Computed values

crystal & symmetry & system & method & remark & surface energy [J m⁻²] & expt. \\
\hline
tungsten (111) & - & thickness t = 4.6 Å & PET-MAD-S 1.6 (machine-learned potential) & - & 3.9 & W (Im-3m): mean surface energy = 2.9 J/m² \\
zinc-blende InSb & F-43m & (110) surface, 14.1 Å film & AM05 & doubtful: it includes the strain energy of another functional's geometry & 0.4 & - \\